crystal & symmetry & case & functional & remark & maximum zone-center phonon frequency (no LO-TO splitting) [1/cm] \\
\hline
Br6 Ge1 Sb1 Tl1 & P312, trigonal & - & PET-OMAD-S (machine-learned potential) & without LO-TO splitting & 176 \\
F6 Mg2 Sn1 & P-62m, hexagonal & -1% uniaxial deformation along [0001] & DFT (PBEsol) & without LO-TO splitting & 458 \\
ordered In0.8Al0.2P0.4Sb0.6 & Imm2, orthorhombic & - & PET-MAD-S 1.6 (machine-learned potential) & without LO-TO splitting & 354 \\
O8 Pb1 S2 Zn1 & P-3, trigonal & - & DFT (PBEsol) & without LO-TO splitting & 1100 \\
Al11 In1 O17 & P6_3/mmc, hexagonal & under biaxial strain of +2% in the (10-10) plane, other dimensions fixed & r2SCAN meta-GGA & without LO-TO splitting & 939 \\
Hf1 Li2 Na2 O2 S2 & C2/m, monoclinic & - & MACE-MPA-0 (machine-learned potential) & without LO-TO splitting & 504 \\
Ga3 Ti1 V2 & Cmmm, orthorhombic & - & DFT (PBEsol) & without LO-TO splitting & 314 \\
Co1 Ni2 Pd1 & P4/mmm, tetragonal & - & MACE-MPA-0 (machine-learned potential) & without LO-TO splitting & 242 \\
Cd2 Sn2 Sr1 & P2_1/m, monoclinic & - & PET-OMat-S (machine-learned potential) & without LO-TO splitting & 165 \\
Ca1 Ir3 La1 Rh1 & R-3m, rhombohedral & - & PET-MAD-S 1.6 (machine-learned potential) & without LO-TO splitting & 223 \\
HfTi2C & Cmmm & - & PET-OMat-S (machine-learned potential) & without LO-TO splitting & 623 \\
Ca2 O8 Ru3 & C2/m, monoclinic & - & r2SCAN meta-GGA & doubtful; without LO-TO splitting & 731 \\